4H-SiC, Pd substitutional on C (Pd_C), polytype 4H, h site of the C sublattice, defect charge +2 by PBEsol (partly with r2SCAN force constants) + T-matrix (remark: not checked against measurements; the defect's scattering is probably a little low; a weak resonance can come from the cell's size; from a small supercell, whose images affect the defect strongly) → resonance frequency for phonon scattering 1.9 THz
cubic diamond (C), Fe at a substitutional site (Fe_C), uncharged by HSE06 (partly with r2SCAN force constants) + T-matrix (remark: not checked against measurements; from a small supercell, whose images affect the defect strongly) → resonance frequency for phonon scattering 8.7 THz
diamond cubic Si (Fd-3m), Zr on Si's site, neutral, Zr relaxed off the site by PBEsol (partly with r2SCAN force constants) + T-matrix (remark: not checked against measurements; from a small supercell, whose images affect the defect strongly) → resonance frequency for phonon scattering 2.4 THz
Ge, O at a substitutional site (O_Ge), q = -2, off-site relaxation to a geometry resembling O_i + neighboring vacancy by PBEsol (partly with r2SCAN force constants) + T-matrix (remark: not checked against measurements; rough, as its electronic state depends on the k-points; the host's gap nearly or wholly closes in this functional; rough, as it relaxed to another structure than r2SCAN's; that move may be an artifact of one k-point; rough, as its distortion may be an artifact of one k-point) → resonance frequency for phonon scattering 1.1 THz
wurtzite AlN (P63mc), Ru on Al's site, charge +1 by PBEsol (partly with r2SCAN force constants) + T-matrix (remark: not checked against measurements; the defect's scattering is probably a little low; a weak resonance can come from the cell's size; from a small supercell, whose images affect the defect strongly) → resonance frequency for phonon scattering 2.6 THz
cubic BAs, Co substitutional on B (Co_B), -1 charge state with 3 unpaired e⁻ by HSE06 (partly with r2SCAN force constants) + T-matrix (remark: not checked against measurements; leaves out scattering by the defect's spin or reorientation; from a small supercell, whose images affect the defect strongly) → resonance frequency for phonon scattering 3.7 THz
ZnInGaO4 (R3m, No. 160), vacant O lattice site, ordered cell, site: O (nearest neighbors 1 Zn, 3 In), charge state: 0 by PBEsol (partly with r2SCAN force constants) + T-matrix (remark: not checked against measurements; the real, disordered material conducts heat much less well; a lower structure may have been missed; this charge state may not be the stable one) → resonance frequency for phonon scattering 1.5 THz
c-BN, Sb substitutional on B (Sb_B), uncharged by PBEsol (partly with r2SCAN force constants) + T-matrix (remark: not checked against measurements; from a small supercell, whose images affect the defect strongly) → resonance frequency for phonon scattering 5.4 THz
beta-Si3N4, Sb substitutional on Si (Sb_Si), net charge +1 e by r2SCAN + T-matrix (remark: not checked against measurements; the defect's scattering is probably a little low; a weak resonance can come from the cell's size; this method makes the pure crystal's conductivity far too high) → resonance frequency for phonon scattering 4.4 THz
α-Al2O3 (R-3c), Au on Al's site, charge -2, Au relaxed off the site by r2SCAN + T-matrix (remark: not checked against measurements; the defect's scattering is probably a little low; a weak resonance can come from the cell's size) → resonance frequency for phonon scattering 2.4 THz